Simulation summary

Within GGA-PBEsol, KAcCl4 in Fd-3m is found to have a volume of 30.3 Å³/atom.